Computed values

formula	symmetry	case	functional	result
V6SiAs	Pm-3	-1.5% uniaxial strain along [001], other dimensions held	DFT-PBEsol	density of states within about 0.2 eV of the Fermi level 1.052 states/eV per atom
C1 In1	Fm$\bar{3}$m, cubic	-	SCAN	density of states within about 0.2 eV of the Fermi level 0.503 states/eV per atom; mean Fermi velocity 8.092 10⁵ m/s